Simulation summary

With HSE06, we obtain for Zn on Si's site next to interstitial C in diamond cubic Si (Fd-3m) (charge -1, spin 1/2, about C2v symmetry, nucleus: Si with 4 Si at 2.36 to 2.37 Å, 4.99 Å from the atom with the most spin, mean of 4 alike) (remark: a lower, rearranged state exists; the isotropic part lacks core polarization) a Si-29 contact hyperfine constant of -8.15 MHz and a silicon-29 dipolar hyperfine coupling constant (A∥ − A_iso)/2 of -0.21 MHz.